Calculated properties

Formula; Symmetry; System; Functional; Remark; E_f [eV]
Li4CuCl5; R3m; neutral Li vacancy (site 1 of 4), 40-atom cell, from the pure elements; LDA; doubtful: it includes the strain energy of another functional's geometry; 3.8
Ru6Pt; C2/m; C_i×, 35-atom host supercell, Ru-rich regime; PBEsol; -; 0.3
Ga5Al3P2As6; Pm; neutral Ga-on-P antisite (next to 2 Al and 2 Ga), 32-atom cell, from the pure elements; PET-OMat-S (machine-learned potential); -; 2.5
IrCu2Al3; P4/mmm; Al_Ir×, 24-atom supercell, elemental reference states; r²SCAN-L; doubtful: it includes the strain energy of another functional's geometry; 2.4
PtCu6Zn; P4/mmm; Vac_Pt×, 32-atom supercell, elemental reference states; MS-B86bl; doubtful: it includes the strain energy of another functional's geometry; 2.1
ScAl2B3N6; Cm; Vac_B× (site 2 of 3), 36-atom supercell, elemental reference states; r²SCAN+D3(BJ)-ATM; -; 4.3
ordered PbS0.25Se0.75; P4/mmm; Vac_Se× (site 1 of 2), 32-atom supercell, elemental reference states; r2SCAN; -; 2.5
VAu6Ag; P4/mmm; Va_Au× (next to 8 Au and 4 V), 32-atom supercell, elemental reference states; r2SCAN; -; 0.9